As3GeInZn (I-42d), (110) face, slab: large by RPBE => adsorption energy of H by RPBE -0.02 eV, adsorption energy of N by RPBE 1.68 eV, adsorption energy of H less that of N by RPBE -1.70 eV